ScNi₄P₂ (P4₂/mnm), wavelength: 633, thickness: 10
functional: PBEsol
lowest plasma energy ħω_p over all polarisations: 2.63 eV
second-largest principal plasma energy ħω_p as a fraction of the largest: 0.76
reflectance R at λ = 633 nm: 54 %
plasmonic FOM (−Re ε/Im ε) at 633 nm: 0.31
perceptual lightness L*: 73
CIE a*: 5

Li₃BaHg₂ (P6/mmm), wavelength: 555, thickness: 10
functional: PBEsol
lowest plasma energy ħω_p over all polarisations: 4.05 eV
second-largest principal plasma energy ħω_p as a fraction of the largest: 0.80
transparency bandwidth above the lowest plasmon energy: 0.00 eV
reflectance R at λ = 555 nm: 73 %
plasmonic FOM (−Re ε/Im ε) at 555 nm: 1.56
perceptual lightness L*: 88

Li₂PdSb (F-43m)
functional: r2SCAN
lowest plasma energy ħω_p over all polarisations: 6.01 eV
solar absorptance of a flat surface: 36 %
plasmonic FOM (−Re ε/Im ε) at 250 nm: 0.35
reflectance R at λ = 250 nm: 47 %
visible light transmittance of a film 10 nm thick: 88 %
reflectance difference between polarizations at 250 nm: 0 points

KTa₃S₆ (R-3)
functional: r²SCAN+rVV10
lowest plasma energy ħω_p over all polarisations: 0.92 eV
solar absorptance of a flat surface: 57 %
plasmonic FOM (−Re ε/Im ε) at 633 nm: 0.43
reflectance R at λ = 633 nm: 48 %